First-principles data

Ta₂SrBa₃O₉ [P3̄m1], CB electrons | HSE06 + SOC | Seebeck coefficient at 600 K (doping 1e+18 per cm³): -683 μV/K | Seebeck coefficient at 600 K (doping 1e+19 per cm³): -486 μV/K | Seebeck coefficient at 600 K (doping 1e+20 per cm³): -298 μV/K | Seebeck coefficient at 600 K (doping 1e+21 per cm³): -134 μV/K
SrGeP₂O₈ [C2/c], hole carriers | r2SCAN + SOC | Seebeck coefficient at 600 K (doping 1e+18 per cm³): 740 μV/K | Seebeck coefficient at 600 K (doping 1e+19 per cm³): 542 μV/K | Seebeck coefficient at 600 K (doping 1e+20 per cm³): 346 μV/K | Seebeck coefficient at 600 K (doping 1e+21 per cm³): 164 μV/K